DFT results

Calculations on ScRh3B (Pm-3m, #221) with DFT (PBE) yield a lattice constant a of 4.119 Å. Experimentally, ScRh3B (Pm-3m) has a = 4.078 Å (antiperovskite).

With PBE0, we obtain for a neutral V_Te center (site 2 of 2) in Mg5Se2Te3 (C2/m, #12) (supercell of 40 atoms) (remark: doubtful) a calculated widest gap near the Fermi level of 1.207 eV and a net spin moment of the cell of 0.000 μB.

Calculations on a N_O center (site 4 of 4) in BaSrTi2O6 (BST50) (Amm2, #38) (16.7% N doping) with PW91 yield a net spin moment of the cell of 1 μB and a largest spin moment on one atom of 0.822 μB.

Calculations on a neutral C_i center in ZnAg3 (P6_3/mmc, #194) (24-atom supercell, Zn-rich conditions) with r2SCAN meta-GGA (remark: doubtful) yield a defect formation energy of 3.12 eV.